First-principles data

1. cubic Ba$_{2}$ZrTiO$_{6}$ (Fm$\bar{3}$m, No. 225): r2SCAN density 6.150 g/cm³, mean distance to the nearest neighbour 2.183 Å, lattice constant a 8.196 Å, mean distance from the Ti site to its 6 nearest neighbours 1.990 Å